{"compound": "trigonal Au1 Ta3 V8", "space_group": "P3m1, trigonal", "system": "neutral vanadium vacancy (Vac_V) (site 3 of 4), 36-atom supercell, referenced to the pure elements", "method": "HSE06", "remark": "doubtful: it includes the strain energy of another functional's geometry", "formation energy [eV]": 2.85}
{"compound": "monoclinic Al1 Ge2 V8 (110) surface", "space_group": "C2/m, monoclinic", "system": "slab thickness = 7.9 Å", "method": "HISS", "remark": "doubtful: it includes the strain energy of another functional's geometry", "surface energy [J/m²]": 2.89}
{"compound": "tetragonal Ni5 Pd1 Se8", "space_group": "I-4m2, tetragonal", "system": "neutral Se-on-Ni antisite (Se_Ni) (6-fold site), 28-atom simulation cell", "method": "optPBE-vdW", "density of states within about 0.4 eV of the Fermi level [states/eV per atom]": 0.626}
{"compound": "tetragonal Se4 Sn1 Tl2 Zn1", "space_group": "I-42m, tetragonal", "system": "Cd at the Zn position (Cd_Zn), on 1 of 4 sublattice sites", "method": "HSE06", "remark": "doubtful: it includes the strain energy of another functional's geometry", "substitution energy [eV]": 0.15}
{"compound": "MgWO4", "space_group": "C2/c", "system": "sheet, 2 layers", "method": "HSE06+D3", "ionization potential [eV]": 9.56}
{"compound": "tetragonal Mg1 S3 Zn2 (100) surface", "space_group": "I-4m2, tetragonal", "system": "slab thickness = 5.8 Å", "method": "HSE06@PBE", "calculated smallest direct gap [eV]": 3.681}
{"compound": "monoclinic Ca1 Nb2 O6", "space_group": "C2/m, monoclinic", "method": "SG4", "mean electron effective mass [electron masses]": 1.18}
{"compound": "rhombohedral Ga1 Mg2 O6 Pt1", "space_group": "R3, rhombohedral", "system": "Cd at the Ga position (Cd_Ga), on 1 of 4 sublattice sites", "method": "BLYP", "remark": "doubtful: it includes the strain energy of another functional's geometry", "substitution energy [eV]": 3.03}